We ran PBEsol ΔSCF on r2SCAN+rVV10 geometries on a C atom (in C4H8O; bonded to 2 H and 2 C; one of 2 alike) of reacted butanal (inserted into a surface Si-O bond) on amorphous SiO2 with 4.1 F per nm² (coverage 0.69 per nm²) (remark: its lab check passed, but had no case like this; one small patch, and a learned potential made the glass; the surface is metastable, as it has a lower form; other products may be lower) and found that its C 1s XPS binding energy referred to the vacuum level of the surface before adsorption and calibrated to a single measured peak is 290.36 eV.
When a C atom (in C6H16NSi; bonded to 3 H and C; one of 4 alike) of reacted SiH3(NiPr2) (split into C6H16NSi (on Mo) and H (on Mo)) on clean Mo(110) (θ = 0.89 nm⁻²) is calculated with PBEsol ΔSCF on r2SCAN+rVV10 geometries (remark: its lab check passed, but had no case like this; other products may be lower; a charge-transfer final state, so the main line may lie higher), the carbon 1s electron binding energy below the Fermi level after calibration against a single experimental peak is 284.61 eV.